First-principles data

orthorhombic Al₃NbO₇ in Cmcm, no. 63 by r²SCAN (remark: without LO-TO splitting) => highest optical phonon frequency at Γ 1115 cm⁻¹
tetragonal La₅Ag in P4/mmm, no. 123, +2% biaxial strain in the (110) plane by GGA-PBEsol (remark: without LO-TO splitting) => highest optical phonon frequency at Γ 102 cm⁻¹